Task: estimate the WC result for Se substituting for Sb in Ga4Sb3P (space group P-43m) (16.7% Se).
Answer: average DOS within approximately ±0.4 eV of the Fermi level 0.172 states/eV per atom

Task: estimate the DFT-PBE result for TaSi3C4 (space group #156).
Answer: average DOS within approximately ±0.4 eV of the Fermi level 0.279 states/eV per atom

Q: What does DFT (r2SCAN) give for Ag at the Ni position (site 1 of 2) in CoNi3Si8 (space group #65) (substituted fraction x = 1/6)?
A: The average DOS within approximately ±0.4 eV of the Fermi level is 0.232 states/eV per atom.

Task: estimate the DFT (r2SCAN) result for a neutral H interstitial defect in rock-salt YSe (space group #225) (32-atom supercell).
Answer: average DOS within approximately ±0.4 eV of the Fermi level 0.483 states/eV per atom

Task: estimate the revPBE result for SrAl4 (space group I4/mmm).
Answer: average DOS within approximately ±0.4 eV of the Fermi level 0.285 states/eV per atom

Q: What does DFT-PBE give for Sb substituting for Si in Co3NiSi8 (space group Pm-3m) (1 in 16)?
A: The average DOS within approximately ±0.4 eV of the Fermi level is 0.228 states/eV per atom.

Task: estimate the DFT (r2SCAN) result for VReS4 (space group #187).
Answer: average DOS within approximately ±0.4 eV of the Fermi level 0.704 states/eV per atom

Q: What does DFT-PBEsol give for Cl at the S position (next to 1 Nb and 2 Ta) in a sheet of Ta3NbS8 (substituted fraction x = 1/24) (remark: doubtful)?
A: The average DOS within approximately ±0.4 eV of the Fermi level is 0.553 states/eV per atom.